Zr5AuSb3 (P63/mcm)
functional: DFT-r2SCAN
bulk modulus: 124 GPa